First-principles data

1. AlN [P6_3mc], PKA on the Al sublattice, wurtzite phase, primary knock-on atom with 4 N nearest neighbors, 192-atom simulation cell, T = 0 K, initial velocity along [0.91 -0.22 -0.69 -1], 48° from the vector to a nearest neighbor, aimed 0.9 Å wide of the N atom 4.3 Å ahead, one 42.8 eV recoil event: PBEsol on r²SCAN geometries (remark: not checked against measurements) trajectory maximum of E_pot − E_pot(perfect crystal) 30.21 eV
2. Ruddlesden-Popper-type Ca3Ti2O7, (001) film at +2% biaxial strain, space group Cmc21, the ideal Ruddlesden-Popper cell's axes a ≤ b: GGA-PBEsol (remark: the same calculation in r2SCAN+rVV10 missed its lab check; the cell is polar, so this may be a frozen ferroelectric's response; r2SCAN+rVV10 missed a lab check of how strain shifts anatase's soft mode) soft-mode frequency along the a axis 141 cm⁻¹, frequency of the b-polarised soft phonon 141 cm⁻¹, c-axis soft-mode frequency 203 cm⁻¹, soft-mode fraction of the ionic dielectric constant along a 0.21, relative weight of the soft mode in the phonon part of the permittivity (E ∥ b) 0.21, soft-mode share of the c-axis lattice permittivity 0.19
3. slab of Si(111) whose top-layer atoms are each capped with one H, etch step (*Si)3SiH + I(g) → (*Si)3Si• + HI(g) (I• taking H), simulation box with 1.15 nm² in-plane area: rev-vdW-DF2//r²SCAN+rVV10 (remark: r2SCAN+rVV10 missed its lab check on barriers; semilocal DFT tends to lower or remove radicals' barriers; the saddle may be that of another motion; without the halogen atom's spin-orbit coupling) E(TS) − E(separated reactants) -0.16 eV
4. aqueous C2H4O2, singlet, protonated at carboxyl O; ligand, in any protonation state: acetate: B3LYP-D4/C-PCM with 12 explicit outer waters average number of H-bonds donated to outer-shell waters 1, average hydrogen-bond number ⟨N_HB⟩ (donor: outer waters, acceptor: solute) 2.3
5. decomposition of adsorbed SiCl2N(C(CH3)(NCH3))(CH3) to adsorbed N,N'-dimethylacetamidinate and adsorbed SiCl2 over the Co/Si-terminated (100) surface of CoSi, Me-amd: N,N'-dimethylacetamidinate: rev-vdW-DF2 (remark: not checked against measurements) ΔE of reaction with adsorbates at infinite separation 0.17 eV
6. gas-phase electron–PtBr4 collision process yielding the PtBr3⁺ fragment ion, a neutral Br atom and 2 free electrons: ωB97M-V//ωB97X-D3(BJ) (remark: not checked against measurements; a ground state's spin is unsure) thermochemical threshold at 0 K 11.02 eV
7. polar orthorhombic (Pca21) HfO2 with La on 6.25% of the cation sites, Y on 6.25% of the cation sites and compensating vacancies on 3.12% of the O sites, stress-free, one quasi-random Hf28La2Y2O62 cell, uniform polarization reversal through the tetragonal structure: r²SCAN+rVV10 (remark: includes an atom's hop to another site; the tetragonal structure is distorted) mean anion–cation relative displacement 0.417 angstrom, Z* of an anion averaged over its travel -1.98 e
8. SiCl4 on the SrO-terminated, hydroxylated tetragonal SrTiO3(001) surface (3.3 nm⁻² OH bridging two Sr atoms, 3.3 nm⁻² lattice OH), coverage 0.83 × 10¹⁴ cm⁻², molecular state: RPBE-D3//r²SCAN+rVV10 (remark: not checked against measurements; the real surface's reconstruction is left out; the surface is metastable, as it has a lower form; at best metastable, as a reacted form is lower in r2SCAN+rVV10; a bond of the surface opens) E_ad (negative values indicate attraction to the surface) -2.25 eV
9. gaseous TiClI⁻, quartet, anion of: chloroiodotitanium: PBE0-D3(BJ)//ωB97X-D3(BJ) (remark: a ground state's spin is unsure) relative electronic energy of the doublet state (quartet = 0) 0.28 eV
10. a-In-Ga-Zn-O (In:Ga:Zn = 1:2:1) containing an H_i defect, charge -1, with H bonded to Zn at 1.68 Å, Ga at 1.86 Å, Zn at 2.00 Å, and 2.49 Å from the nearest O: r²SCAN (remark: a learned potential made the glass; this method's wavenumbers just missed their lab check) top harmonic frequency among the H vibrations 1424 cm⁻¹, net Bader charge of H -0.48 e
11. a-SiCN:H with 39 at.% H (modeled as Si36N22C28H54), reaction Si-N + NH3 → Si-NH2 + H-N of one molecule with one Si-N bond, for one 1.77 Å bond between the attacked Si (bound to 3 N, 1 C) and the leaving N (bound to 3 Si, at 118° and 122° to the bond), selected for a low-energy transition state: rev-vdW-DF2 on r²SCAN+rVV10 geometries (remark: not checked against measurements; the glass is a bond-switching model) reactant complex energy with respect to the isolated molecule and the empty glass -0.39 eV
12. C [Fd-3m], Mo on C's site, charge -1, 1 unpaired electron: r²SCAN + T-matrix (remark: not checked against measurements; leaves out scattering by the defect's spin or reorientation; rough, as its electronic state depends on the k-points; the force constants are rough) ν_res for phonon scattering 5.4 THz